DFT results

cubic AgMgLuLi (F4̄3m) was studied in r2SCAN meta-GGA, where its net magnetic moment equals 0.00 μB/atom.
Eu2O2(SO4) (C2/c) was studied in r2SCAN meta-GGA (remark: the magnetic order is undecided), where its net magnetic moment equals 1.33 μB/atom.
tetragonal NiCo₃Mn₂Ge₂ (I4̄2d) was studied in GGA-PBE, where its net magnetic moment equals 1.30 μB/atom.
Within r2SCAN meta-GGA, monoclinic Ba₃GeSi₂O₉ (Cm) is found to have a net magnetic moment of 0.00 μB/atom.